Computed values

CaRh2Si2 [I4/mmm] / DFT (PBEsol) / D_calc: 6.15 g cm⁻³ / formation energy ΔE_cp relative to the most competing phases: -101 meV per atom / DOS at E_F: 0.30 per eV per atom
RbNaAl2(CN2)4 [P21212] / r2SCANh / D_calc: 2.80 g cm⁻³ / formation energy ΔE_cp relative to the most competing phases: 44 meV per atom
B2IrO6V [R-3, No. 148] / r2SCAN+U / D_calc: 6.58 g cm⁻³ / formation energy ΔE_cp relative to the most competing phases: 51 meV per atom
magnesium tin oxide (MgSn2O3) [Pnma, No. 62] / r2SCAN meta-GGA / D_calc: 5.47 g cm⁻³ / formation energy ΔE_cp relative to the most competing phases: 98 meV per atom / cohesive energy of the solid: 4.60 eV per atom
Mg2Si5O12 [P2/c] / r2SCAN meta-GGA / D_calc: 2.93 g cm⁻³ / formation energy ΔE_cp relative to the most competing phases: 42 meV per atom / cohesive energy of the solid: 6.21 eV per atom
LaS2Te4Y [Amm2, No. 38] / r2SCAN+rVV10 / D_calc: 6.01 g cm⁻³ / formation energy ΔE_cp relative to the most competing phases: 66 meV per atom / cohesive energy of the solid: 4.48 eV per atom / DOS at E_F: 0.15 per eV per atom
Cu8GeTeS5 [Pmn21] / r2SCAN meta-GGA / D_calc: 5.73 g cm⁻³ / formation energy ΔE_cp relative to the most competing phases: 90 meV per atom / cohesive energy of the solid: 3.66 eV per atom
Ge2O6Ti [P4_2/mnm, No. 136] / r2SCAN meta-GGA / D_calc: 5.48 g cm⁻³ / formation energy ΔE_cp relative to the most competing phases: 33 meV per atom / cohesive energy of the solid: 5.53 eV per atom
Ca2Y3In3Te8 [R-3m] / r2SCAN meta-GGA / D_calc: 5.27 g cm⁻³ / formation energy ΔE_cp relative to the most competing phases: 33 meV per atom / cohesive energy of the solid: 3.95 eV per atom
InS3Sb [R-3m, No. 166] / r2SCAN+rVV10 / D_calc: 4.73 g cm⁻³ / cohesive energy of the solid: 3.40 eV per atom
intermetallic ThPt3Be [P4mm, No. 99] / DFT (PBEsol) / D_calc: 16.30 g cm⁻³ / formation energy ΔE_cp relative to the most competing phases: 16 meV per atom / DOS at E_F: 0.30 per eV per atom
AsBO3 [Pa-3, No. 205] / r2SCAN meta-GGA / D_calc: 3.72 g cm⁻³ / cohesive energy of the solid: 5.39 eV per atom
yttrium chromium sulfide (YCrS3) [Pnma, No. 62] / r2SCAN meta-GGA / D_calc: 4.33 g cm⁻³ / formation energy ΔE_cp relative to the most competing phases: 33 meV per atom / cohesive energy of the solid: 4.98 eV per atom
Bi2CSr6 [Fm-3m, No. 225] / r2SCAN meta-GGA / D_calc: 5.00 g cm⁻³ / formation energy ΔE_cp relative to the most competing phases: 119 meV per atom / cohesive energy of the solid: 3.11 eV per atom
intermetallic TaW [Pm-3m, No. 221] / revTPSS / D_calc: 18.37 g cm⁻³ / DOS at E_F: 0.76 per eV per atom
zinc platinum fluoride (ZnPtF6) [R-3, No. 148] / r2SCAN meta-GGA / D_calc: 6.32 g cm⁻³ / formation energy ΔE_cp relative to the most competing phases: -85 meV per atom / cohesive energy of the solid: 3.51 eV per atom [experimental value: density 6.31 g/cm³ (LiSbF6 type, powder)]
Zr3B4N [R-3m] / DFT (PBEsol) / D_calc: 6.53 g cm⁻³ / formation energy ΔE_cp relative to the most competing phases: 35 meV per atom / DOS at E_F: 0.23 per eV per atom
sodium copper oxide (NaCuO2) [Cmcm, No. 63] / r2SCAN+U / D_calc: 4.33 g cm⁻³ / formation energy ΔE_cp relative to the most competing phases: 9 meV per atom
manganese beryllium boride (MnBeB3) [P2/m, No. 10] / r2SCAN meta-GGA / D_calc: 4.21 g cm⁻³ / formation energy ΔE_cp relative to the most competing phases: 132 meV per atom / cohesive energy of the solid: 5.24 eV per atom / DOS at E_F: 0.12 per eV per atom
hexagonal Pd2Si / DFT (PBEsol) / D_calc: 9.61 g cm⁻³ / formation energy ΔE_cp relative to the most competing phases: -119 meV per atom / DOS at E_F: 0.20 per eV per atom [experimental value: density 9.59 g/cm³]
GaGeSe [P-3m1, No. 164] / r2SCAN+D4 / D_calc: 5.07 g cm⁻³ / formation energy ΔE_cp relative to the most competing phases: 15 meV per atom
AlGaIn2SiTe4 [P1, No. 1] / r2SCAN+rVV10 / D_calc: 5.09 g cm⁻³ / formation energy ΔE_cp relative to the most competing phases: 35 meV per atom / cohesive energy of the solid: 3.34 eV per atom
silver copper tungsten telluride (AgCuWTe4) [I222, No. 23] / r2SCAN meta-GGA / D_calc: 6.59 g cm⁻³ / formation energy ΔE_cp relative to the most competing phases: 41 meV per atom / cohesive energy of the solid: 3.46 eV per atom
FFeO [Pnma, No. 62] / r2SCAN+U / D_calc: 4.40 g cm⁻³ [experimental value: FFeO (rutile, P42/mnm): density 4.55 g/cm³ (single crystal, X-ray density, X-ray cell)]